With HSE06 (relaxed in HSE06), we obtain for interstitial chlorine in amorphous indium zinc oxide (In:Zn = 1:1) (mean over sites, Fermi level at the conduction band minimum, against ½Cl2) (remark: a learned potential made the glass; not checked against measurements) an energy of formation for charge state -1 of -0.38 eV.

With r2SCAN-D4//ωB97X-D3(BJ), we obtain for the gas-phase oxidative addition RhCp + CH4 → RhH(CH3)Cp (remark: the same calculation in ωB97M-V missed its lab check on transition metals' reaction enthalpies) a ΔH of reaction at 298 K of -89.6 kJ/mol.

Calculations on an isolated neutral C–Ni atom pair (lowest electronic state found, spin-unrestricted) with scalar-relativistic Hartree-Fock (remark: unlike r2SCAN's) yield a N_α − N_β at R = 0.5 Å of 4, a N_α − N_β at R = 1.2 Å of 2 and a N_α − N_β at R = 1.3 Å of 4.

With transition-state theory with Eckart tunneling on CCSD(T)//ωB97X-D3(BJ), we obtain for gas-phase ligand exchange between SiH2Cl2 and AlI3 to form SiHCl2I and AlHI2 (remark: not checked against measurements; its basis overbinds saddles with such heavy atoms, so the barrier is probably too low) a log10 k_HPL at 100 °C (k in cm³/molecule/s) of -26.7, a log10 k_HPL at 200 °C (k in cm³/molecule/s) of -24.3, a log10 k_HPL at 300 °C (k in cm³/molecule/s) of -22.8 and a log10 k_HPL at 400 °C (k in cm³/molecule/s) of -21.6.

Calculations on a vacancy on the Ga sublattice in ZB gallium arsenide (charge -1, spin 1, about C3v symmetry, nucleus: As with 4 Ga at 2.45 to 2.47 Å, 4.12 Å from the atom with the most spin, mean of 3 alike) with r2SCAN on HSE06 geometries (remark: probably depends on the cell's size; the isotropic part lacks core polarization; in a test radical the isotropic part was over 25% off the all-electron value) yield a ⁷⁵As isotropic hyperfine coupling constant a_iso of 6.98 MHz and a ⁷⁵As dipolar hyperfine coupling A_dip (A∥ = A_iso + 2A_dip) of 6.09 MHz.

Calculations on Sn at the Ga position next to the H interstitial in monoclinic IGZO [#10] (with its cations ordered, net spin 1 μB at charge +1 and 0 μB at charge 0, in a metastable form at charge +1) with HSE06 hybrid DFT (remark: one charge is never the lowest (negative U); the pair isn't bound at some charges; one vibration describes it poorly; such values missed their lab check) yield a Huang–Rhys factor for lattice relaxation after the charge-state change 0 → +1, evaluated in charge state +1 of 39, an effective phonon energy ħΩ in charge state +1, along the +1/0 configuration coordinate of 24 meV, a Huang–Rhys factor for lattice relaxation after the charge-state change +1 → 0, evaluated in charge state 0 of 44 and an effective phonon energy ħΩ in charge state 0, along the +1/0 configuration coordinate of 34 meV.

Calculations on an O atom (bonded to 1 In, 1 Ga and 2 Zn; 3.73 Å from the defect) at an O vacancy holding two H (charge 0; as two H on metals; the missing O was bonded to 1 In and 3 Zn; nearest metals Zn at 1.8 Å, In at 2.1 Å, Zn at 2.1 Å, Zn at 2.6 Å and Zn at 3.5 Å) in amorphous InGaZnO_x (In/Ga/Zn molar ratio 1/1/2) with r2SCAN meta-GGA (remark: not checked against measurements; a learned potential made the glass; with the core hole its sign may differ) yield an O 1s XPS binding energy shift (initial-state approximation) referenced to the mean of all O sites in the defect-free film of 0.26 eV and a ΔE_B(O 1s, initial state) with respect to the same site in the defect-free cell of 0.17 eV.

With r2SCAN + spin-orbit coupling + Boltzmann transport with a constant relaxation time, we obtain for SrNi2P4 [Fddd] (r2SCAN structure, axes a < b < c) (remark: the same calculation in r2SCAN missed its lab check on Hall coefficients for a constant mean free path) an ordinary Hall coefficient for B ∥ a and ω_cτ ≪ 1 at 295 K (R_H < 0 for electrons) of 1.12 ×10⁻¹⁰ m³/C, a 295 K ordinary Hall coeff. (low field, B along b, − for electrons, + for holes) of -5.30 ×10⁻¹⁰ m³/C, a 295 K low-field ordinary Hall coefficient (B along c, electrons negative, holes positive) of 4.55 ×10⁻¹⁰ m³/C and an orientationally averaged weak-field ordinary Hall coefficient at 295 K of 0.121 ×10⁻¹⁰ m³/C.